Computed values

Calculations on Hf deposited on SiGe(001) with r²SCAN yield an interface energy per unit area of -1.05 J/m^2. Calculations on YAlO3(100)/Li2Se(110) with r²SCAN+rVV10 with HSE06 band edges yield a valence band offset Ev(YAlO3) − Ev(Li2Se) of -2.96 eV and a conduction band offset Ec(YAlO3) − Ec(Li2Se) of 0.72 eV.